compound; space group; functional; result
lithium strontium iridium oxide Li₃Sr₂IrO₆; P1̄; r2SCAN; magnitude of the spin contribution to the iridium magnetic moment in the presence of SOC 0.80 μB
CaFeTaO5; C2/c; r²SCAN+U; magnitude of the spin contribution to the iron magnetic moment in the presence of SOC 3.75 μB